DFT results

Formula; Space group; Case; Theory; Remark; Result
Ti₅MnRh₄ (110) surface; P4/mmm; 8.4 Å thick layer; DFT (r2SCAN); -; density of electronic states g(E) within roughly 0.2 eV on either side of the Fermi level 0.756 states/eV per atom
Ti4NbN4; I4/m; neutral Ti vacancy, 36-atom cell, from the pure elements; r2SCAN+SOC; doubtful: it includes the strain energy of another functional's geometry; formation energy E_f 3.74 eV
Hf₆VAs₂; P31m; substitutional tantalum on the hafnium site (12-fold site), 1-in-18 replacement; OFR2; doubtful: it includes the strain energy of another functional's geometry; substitutional energy 0.15 eV
AgCuSnTe₃ (010) surface; P2₁/m; 6.4 Å thick layer; hybrid DFT (HSE06); -; calculated Eg^dir 0.454 eV
ordered PbS₀.₅Se₀.₅; Cm; -; DFT (r2SCAN); -; "unit cell dimension a 14.27 Å; length of lattice vector b 4.294 Å; c 12.19 Å; angle β between the conventional lattice vectors a and c 115.4 degrees"
zincblende beryllium polonide (110) surface; -; 6.2 Å thick layer; hybrid DFT (HSE06); -; electron affinity χ 3.81 eV
scandium tantalate; P2/m; freestanding sheet, layer count 3; HSE06+D3(BJ); -; "freestanding-film absorptance A(589 nm) 0.000 %; freestanding-film absorptance A(193 nm) 24.38 %"
Ba₂RuAlO₆; R-3m; -; DFT (r2SCAN); not the ground state; largest on-site spin moment 1.711 μ_B
rocksaline MgMoN₂; -; -; GW (G0W0 from r2SCAN); -; "calculated largest gap near EF 1.332 eV; calculated ε(lowest unoccupied) − ε(highest occupied) 1.332 eV"
SrAg₂GaSn; Imm2; -; DFT (PBEsol); -; "density of electronic states g(E) within roughly 0.2 eV on either side of the Fermi level 0.480 states/eV per atom; G_Hill 23.38 GPa; VRH-averaged elastic modulus E 62.36 GPa; Poisson's ratio (Hill) 0.334; longitudinal wave speed cL in a polycrystal 3.608 km/s; isotropic aggregate VS 1.803 km/s"
BeZnI₄; C2; substitutional sulfur on the iodine site, 1-in-24 replacement; r2SCAN+D4; doubtful: it includes the strain energy of another functional's geometry; substitutional energy 1.47 eV
RuFeTe₄; P2/m; substitutional iodine on the tellurium site (3-fold site), 1-in-16 replacement; WC; doubtful: it includes the strain energy of another functional's geometry; substitutional energy 0.89 eV
Ca₂Pd₃ (110) surface; Cmce; 4.7 Å thick layer; DFT (r2SCAN); -; "mean nearest-neighbor separation 2.717 Å; film thickness (nucleus to nucleus) 3.599 Å; shortest interatomic contact 2.584 Å"
La4YSn3; I4/mcm; (101) surface, 13.9 Å film; r2SCAN+SOC; -; density of electronic states g(E) within roughly 0.2 eV on either side of the Fermi level 1.061 states/eV per atom
CeOBiS2; P4/nmm; (100) surface, 8.1 Å film; vdW-DF2; doubtful: it includes the strain energy of another functional's geometry; surface energy 0.45 J m-2
V₃Mo₂Rh (110) surface; P4/mmm; 8.6 Å thick layer; hybrid DFT (HSE06); doubtful: it includes the strain energy of another functional's geometry; surface energy 2.87 J m-2
Pd₁₃Au₃; Amm2; substitutional lithium on the palladium site (site 1 of 7), 1-in-26 replacement; DFT (r2SCAN); -; density of electronic states g(E) within roughly 0.4 eV on either side of the Fermi level 1.331 states/eV per atom
ScTi₂N₂ (010) surface; Immm; 6.2 Å thick layer; DFT (r2SCAN); -; "mean nearest-neighbor separation 2.076 Å; film thickness (nucleus to nucleus) 4.288 Å; shortest interatomic contact 2.004 Å"
Ru₄Rh₅; I4/mmm; neutral oxygen at an interstitial site, calculated in a cell of 27 atoms; DFT (PBEsol); -; density of electronic states g(E) within roughly 0.4 eV on either side of the Fermi level 0.925 states/eV per atom
Hf₄Zr₂CN₅; C2/m; neutral antisite carbon on the nitrogen sublattice (site 3 of 3), 36-atom cell, chemical potentials of the pure elements; DFT (PBEsol); -; formation energy E_f 1.55 eV
AgInZrTe₃; P2₁/m; -; DFT (r2SCAN); -; min. optical phonon freq. at Γ (imag. as negative) 28.22 1/cm
Li₂CaI₄; C2/m; -; hybrid DFT (HSE06); -; formation energy per atom -1.61 eV/atom
MgYPdAu; -; (110) film, about 12 Å thick; hybrid DFT (HSE06); -; calculated energy band gap 0.00 eV
CoCu₃Al₆; P3m1; substitutional mercury on the aluminum site (site 6 of 6), 1-in-18 replacement; hybrid DFT (HSE06); doubtful: it includes the strain energy of another functional's geometry; substitutional energy 0.90 eV
SrMgCu2; P63/mmc; neutral Cu-on-Mg antisite, 32-atom cell, from the pure elements; r2SCAN-L; doubtful: it includes the strain energy of another functional's geometry; formation energy E_f 0.15 eV
SiSn; Imm2; neutral Sn vacancy (site 3 of 5), 30-atom cell; hybrid DFT (HSE06); -; calculated ε(lowest unoccupied) − ε(highest occupied) 0.000 eV
Au₆InSn₃; Cmc2₁; -; optB88-vdW; doubtful: it includes the strain energy of another functional's geometry; formation energy per atom -0.01 eV/atom
Ag₃Zn₃Ga₂ (010) surface; C2/m; 8.5 Å thick layer; DFT (LDA); -; calculated energy band gap 0.00 eV
TiO; P-62m; Ta substituting for Ti (6-fold site), 1 in 18; SevenNet-l3i5 (machine-learned potential); -; substitutional energy 1.59 eV
TaV₂Pt; Ama2; -; AM05; -; density of electronic states g(E) within roughly 0.4 eV on either side of the Fermi level 1.193 states/eV per atom
HgZn₂Se₃; Cc; -; hybrid DFT (HSE06); -; shortest interatomic contact 2.462 Å
Y₃CuAl₃Si₂ (10-10) surface; P-62m; 5.9 Å thick layer; DFT (r2SCAN); -; workfunction 3.07 eV